According to DFT-LDA, wz-SrO with 1 Be in place of Sr in 16 formula units (vanishing stress tensor) (remark: not checked against measurements; the wurtzite cell's phonons weren't tested) has an energy relative to rock salt of 172.9 meV per formula unit.